Simulation summary

amorphous Ga-Zn mixed oxide with a molar Ga-to-Zn ratio of 2:1, Zn atom (bonded to 4 O at 1.93 to 2.05 Å), quenched, defect-free, sample ID 4 by HSE06 on r²SCAN geometries (remark: such values missed their lab check; a learned potential made the glass) → ⁶⁷Zn quadrupole coupling C_Q (eQV_zz/h) 17.6 MHz
amorphous InGaZnO4, Zn atom (bonded to 4 O; 2.53 Å from the defect) at interstitial H (charge +1; as a hydroxyl; nearest metals Ga at 2.3 Å, In at 2.5 Å, Zn at 2.5 Å, In at 2.8 Å and In at 3.4 Å) by r²SCAN (remark: such values missed their lab check; a learned potential made the glass; includes a lasting rearrangement of the glass) → ⁶⁷Zn quadrupole coupling C_Q (eQV_zz/h) -13.3 MHz, EFG tensor asymmetry 0.74
amorphous In-Zn mixed oxide with a molar In-to-Zn ratio of 1:3, Zn atom (bonded to 4 O; 3.27 Å from the defect) at an O vacancy with one H 4.1 Å away (charge -1; as H on metal; the missing O was bonded to 1 In and 3 Zn; the metals nearest to the vacant site are In at 1.4 Å, Zn at 1.8 Å, Zn at 2.1 Å, Zn at 2.7 Å and Zn at 3.3 Å) by r²SCAN (remark: such values missed their lab check; a learned potential made the glass; it may ionize in a larger cell; metals trap two of the electrons, and in HSE06 such forms are almost never as stable as charge +1) → ⁶⁷Zn quadrupole coupling C_Q (eQV_zz/h) 19.7 MHz, EFG tensor asymmetry 0.71
a-In–Ga–Zn–O with cation ratio In:Ga:Zn = 2:1:3, Zn atom (neighbours O at 1.94, 1.98 and 2.01 Å; H at 1.67 Å; nearest metal Zn at 2.79 Å; 1.67 Å from the defect) at an O vacancy holding one H (charge +1; as H on metal; the missing O was bonded to 1 In and 2 Zn; nearest metals Zn at 1.8 Å, In at 2.0 Å, Zn at 2.6 Å, Zn at 3.4 Å and Zn at 3.4 Å) by LAK on r²SCAN geometries (remark: such values missed their lab check; a learned potential made the glass) → ⁶⁷Zn quadrupole coupling C_Q (eQV_zz/h) 25.1 MHz, EFG tensor asymmetry 0.15